With PBEsol with the coupling to phonons, we obtain for HfTi2N3 (space group P-3m1, No. 164) an electronic heat capacity coefficient γ_el of 8.16 mJ/(mol K²). Calculations on NaCuH3 (space group Pm-3m, No. 221) with PBEsol with the coupling to phonons yield an electronic heat capacity coefficient γ_el of 1.90 mJ/(mol K²). With PBEsol with the coupling to phonons, we obtain for cubic Laves phase CaAl2 an electronic heat capacity coefficient γ_el of 4.21 mJ/(mol K²). Calculations on Ca2TlPb (space group Fm-3m, No. 225) with PBEsol with the coupling to phonons yield an electronic heat capacity coefficient γ_el of 7.68 mJ/(mol K²). With PBEsol with the coupling to phonons, we obtain for RaBa (space group Pm-3m, No. 221) an electronic heat capacity coefficient γ_el of 6.77 mJ/(mol K²). With PBEsol with the coupling to phonons, we obtain for SrPt3As (space group P4mm, No. 99) an electronic heat capacity coefficient γ_el of 18.46 mJ/(mol K²). With PBEsol with the coupling to phonons, we obtain for Pt5InP (space group P4/mmm, No. 123) an electronic heat capacity coefficient γ_el of 3.52 mJ/(mol K²).